We ran rVV10 on a free-standing 2D crystal of trigonal GaInSTe (P3̄m1, No. 164) (layer number N = 1) (remark: doubtful) and found that its WF is 5.34 eV. When the (001) face of monoclinic Al₃GaW₃Ge₂ (C2, No. 5) (6.7-Å-thick slab) is calculated with r2SCAN+SOC, the WF is 4.30 eV.